Computed values

Compound	Symmetry	Case	Theory	Remark	Result
Al at the coincidence interface of Mo(110) with β-Si3N4(0001)	-	one solute atom per 1.05 nm², matched at 15:2 surface cells, rotated by 19.5°, Si3N4 strained by 3.6% and 1.5%	DFT (r2SCAN)	not checked against measurements; an idealized interface, with no sites tried inside the Si3N4; the fracture surfaces are metastable; may not be fully relaxed	E_seg,FS (solute, bulk Mo substitutional site to Mo fracture surface, negative if bound) -0.81 eV
ZrO2 (zirconium(IV) oxide)	Pca21	S_{O} defect, site 4a, local environment Zr: 3, O: 1, mean bond length at the site 2.23 Å	DFT (r2SCAN)	-	Bader charge of the S atom in charge state +4 1.16 e; Bader charge of the S atom in charge state +2 -0.09 e; Bader charge of the S atom in charge state 0 -1.12 e
α-cristobalite SiO2(101) with 4.9 single silanols per nm²	-	reaction OH* + EtSH → SEt* + H2O (surface group's replacement), 1.63 nm² cell	transition-state theory on r2SCAN+rVV10	not checked against measurements	log10 of the number of barrier crossings per second per free site from the gas at 1 Torr, 100 °C -12.9; log10 of the number of barrier crossings per second per free site from the gas at 1 Torr, 200 °C -10.1; log10 of the number of barrier crossings per second per free site from the gas at 1 Torr, 300 °C -8.2; log10 of the number of barrier crossings per second per free site from the gas at 1 Torr, 400 °C -6.9; log10 of the surface reaction rate constant in s⁻¹, starting from the adsorbed state, at 100 °C -8.8; log10 of the surface reaction rate constant in s⁻¹, starting from the adsorbed state, at 200 °C -4.4
V_O–N complex near the a-SiO2/a-InGaZnO4 interface, model 2	-	z = 2.3 Å into amorphous InGaZnO4, with z = 0 at interface 1	DFT (r2SCAN)	one site in one model; a metastable level in HSE06; the glass itself may hold the carrier; includes a wider rearrangement of the stack; the same calculation in HSE06 missed its lab check	defect level (+1/0) above EV of a-InGaZnO4 1.27 eV
beta-trisilicon tetranitride	-	Ir_{i} defect, most stable geometry for each charge state	hybrid DFT (HSE06)	not checked against measurements	transition level ε(−/0) measured from the VBM 3.28 eV; rate of change with pressure of ET − EV for the (0/-1) level 1 meV/GPa; pressure coefficient of the (0/-1) transition level relative to the conduction band, as depth below the CBM 13 meV/GPa
reaction Ru(CH2CHCHCH2)(PhEt)(g) → Ru(s) + PhEt(g) + CH2CHCHCH2(g)	-	PhEt: ethylbenzene	optB88-vdW//rev-vdW-DF2	this method missed its lab check, putting depositions too far uphill	E_elec(products) − E_elec(reactants) -0.91 eV; ΔrG at 200 °C, pi = 1 bar for every gas -1.88 eV; ΔrG at 300 °C, pi = 1 bar for every gas -2.07 eV; ΔrG at 400 °C, pi = 1 bar for every gas -2.26 eV
single Cu adatom on a monolayer of Cu adopting the in-plane lattice of Ta(110)	-	-	RPBE	not checked against measurements; the adatom is metastable, as it's lower once it enters or rearranges the surface; the adatom is partly embedded, or the surface buckles under it; the added element's arrangement is assumed	Ed (hopping, easiest direction) 0.054 eV; E_exch, barrier for swapping with a top-layer atom 0.024 eV
a shorted capacitor of wurtzite Ga0.67Sc0.33N (0001) between Pt(111) electrodes	-	8 cation planes thick, ordered alloy with zigzag chains of the rarer cation, fcc Pt strained to fit the film, abrupt single-domain model	r2SCAN+rVV10	not checked against measurements	lower principal epitaxial strain of the electrode on the film (tensile positive) 2.9 %; algebraically larger principal strain of the electrode made commensurate with the film (compression negative) 2.9 %
bare anatase TiO2(101)	-	ordered monolayer of the carboxylic acid C19H38O2 (R-COOH → RCOO* + H*, R = octadecyl, H* on a surface anion), 5.17 molecules per nm², 2 per cell	r2SCAN+rVV10 on rev-vdW-DF2 geometries	not checked against measurements	SAM formation energy per molecule vs the unfunctionalized surface and gas-phase precursor (negative if exothermic) -2.79 eV
gaseous Si(CF3)Cl2⁺	-	singlet, cation of: dichloro(trifluoromethyl)silicon	ωB97X-D3(BJ)	-	zero-point energy EZP 0.505 eV; harmonic wavenumber of the lowest-frequency vibration 6 cm⁻¹; highest normal-mode frequency (harmonic) 1247 cm⁻¹
self-trapped holes (a peroxide at charge +2) in amorphous InGaZnO4 of low density (5.53 g/cm³)	-	-	HSE06 (relaxed in HSE06)	a learned potential made the glass; not checked against measurements, and a related check on crystals missed	standard deviation over sites at the top of the valence band of the effective correlation energy U 0.62 eV
TaN (tantalum(III) nitride)	P-6m2	WC-type phase, hydrostatically compressed to 4 GPa, then stretched along [0001], other stresses kept at their preload values, stress and strain measured from the preloaded state	DFT (r2SCAN)	-	lateral strain ε_lat normal to the plane containing the load axis and [2-1-10] at 1% longitudinal tensile strain -0.2 %; lateral strain ε_lat normal to the plane containing the load axis and [2-1-10] at 2.5% longitudinal tensile strain -0.4 %; lateral strain ε_lat normal to the plane containing the load axis and [2-1-10] at 5% longitudinal tensile strain -0.8 %; lateral strain ε_lat normal to the plane containing the load axis and [2-1-10] at 7.5% longitudinal tensile strain -1.1 %; lateral strain ε_lat normal to the plane containing the load axis and [2-1-10] at 10% longitudinal tensile strain -1.3 %; lateral strain ε_lat normal to the plane containing the load axis and [2-1-10] at 12.5% longitudinal tensile strain -1.6 %
Mo(C2H5)F2(a) → MoF2(a) + C2H5(a) on the molybdenum (110) surface	-	-	r2SCAN+rVV10//rev-vdW-DF2	this method puts whole depositions too far uphill	reaction energy relative to isolated adsorbed species, without coadsorbate interactions -0.78 eV
the gas-phase ion-pair formation e⁻ + IrFCl3 → IrCl3⁺ + F⁻ + e⁻	-	-	CCSD(T)//ωB97X-D3(BJ)	not checked against measurements; a ground state's spin is unsure	thermochemical onset at 0 K 9.18 eV
the gas-phase reaction MoF5Cl → MoF5 + Cl	-	-	r2SCAN-D4//PBE0-D3(BJ)	-	BDE_298 249.2 kJ/mol
gaseous WOF4	-	name: tetrafluorooxotungsten	ωB97X-D3(BJ)	-	tungsten–oxygen distance 1.665 angstrom; distance between the central W atom and a coordinating F atom 1.851 angstrom; smallest angle between two W–F bonds at the same W atom 86 deg; maximum F-W-F angle 150 deg; fluorine–tungsten–oxygen angle 105 deg